Computed values

formula	symmetry	system	functional	remark	result	lab value
MnNiO2	P4/mmm	(110)-oriented surface, film thickness 8.7 Å	DFT (PBE)	not the ground state	largest local magnetic moment (spin contribution) 4.259 μ_B	-
TiPdSi2	Pmn21	neutral Ti on the Si site (next to 4 Pd, 4 Si and 3 Ti), 32-atom cell, chemical potentials of the pure elements	DFT (r2SCAN)	doubtful: it includes the strain energy of another functional's geometry	ΔEf -0.50 eV	-
RhAl3	Pm-3m	(111)-oriented surface, film thickness 4.4 Å	SevenNet-l3i5 (machine-learned potential)	-	specific surface energy 0.86 J/m²	-
ordered Sn0.5Si0.5O2	C2221	neutral vacancy on the Sn sublattice, 24-atom cell, chemical potentials of the pure elements	WC	doubtful: it includes the strain energy of another functional's geometry	ΔEf 10.63 eV	-
InGaAl2P4	Cm	(010)-oriented surface, film thickness 4.0 Å	DFT (PBE)	-	ionisation energy 5.78 eV	-
Ta2O5	Cmmm	P substituting for O (site 1 of 3), 20% P doping	DFT (r2SCAN)	-	calculated energy gap between occupied and unoccupied states 0.149 eV	-
AgInTe2	I-42d	-	DFT (r2SCAN)	-	bulk modulus B0 42 GPa	bulk modulus = 29.6 GPa (chalcopyrite)
GaS	-	neutral S on the Ga site in a sheet, 36-atom host supercell	DFT (PBE)	-	total spin moment ms of the cell 1 μ_B; largest local magnetic moment (spin contribution) 0.260 μ_B	-